DFT results

an O vacancy with added 2 H near the interface of orthorhombic Hf0.5Zr0.5O2(100) on amorphous SiO2, 0.7 Å into the orthorhombic Hf0.5Zr0.5O2 from interface 1 by HISS (remark: one site in one model; a metastable level in HSE06; the same calculation in HSE06 missed its lab check) => Et − EV (+2/+1, o-Hf0.5Zr0.5O2) 5.59 eV, Et − EV (+1/0, o-Hf0.5Zr0.5O2) 4.37 eV